Simulation summary

Task: estimate the PET-OMat-S (machine-learned potential) result for Nb2Co3NiSi4 (P-4m2).
Answer: lowest optical phonon at the zone centre (negative if imaginary) 98.89 cm⁻¹

Task: estimate the PET-OMAD-S (machine-learned potential) result for magnesium mercury zinc selenide (MgHg2Zn3Se6) (Cm).
Answer: shear modulus (Hill average) 17.08 GPa, Young's modulus (Hill average) 46.36 GPa, Poisson's ratio (Hill average) 0.357, longitudinal speed of sound in a polycrystal 3.562 km/s, transverse speed of sound in a polycrystal 1.678 km/s and elastic Debye temperature 192.3 K